Computed values

Calculations on YLuO3 in P-3m1 (on the lattice of LaLuO3) with RPBE (remark: doubtful) yield a CBM effective mass of 0.42 m_0.

With PBE+U, we obtain for Ag3Mn2FeO6 in P-3m1, #164 an a-axis lattice constant of 3.107 Å and a cell parameter along the c axis of 18.68 Å.

With GGA-PBEsol, we obtain for Ca2ZnGe3H2 in Pm a V/N of 17 Å^3/atom.

Calculations on In2Al2N3P in Pm, #6 with PBE+D3(BJ) yield a computed band-gap energy of 0.0 eV.

Calculations on rock-salt silver monobromide (+1% biaxial strain in (111), no Poisson relaxation) with r²SCAN yield a lowest zone-center optical phonon frequency (negative if imaginary) of 74.71 cm^-1.

With TPSS, we obtain for VPtTe4 in P2/m, #10 a magnetic moment of 0.3 μ_B/atom.

Calculations on ZnSnO2 in I4mm, #107 with GGA-PBEsol yield a computed band-gap energy of 1.2 eV.

Calculations on Lu2GaAlO6 in R3 with SevenNet-l3i5 (machine-learned potential) yield a formation enthalpy of -3.0 eV per atom.